Computed values

formula & symmetry & system & theory & result & lab value \\
\hline
gallium(III) antimonide (GaSb) & F-43m, No. 216 & cell parameters taken from InSb & LAK & bulk elastic modulus 21 GPa & unstrained GaSb (zincblende, F-43m): bulk modulus = 57 GPa \\
PtNiAl$_2$ & P4/mmm, No. 123 & under +2.25% shear between [010] and [001] & CHGNet 0.3.0 (machine-learned potential) & frequency of the lowest Γ-point optical mode (negative values denote imaginary frequencies) 86.80 cm-1 & - \\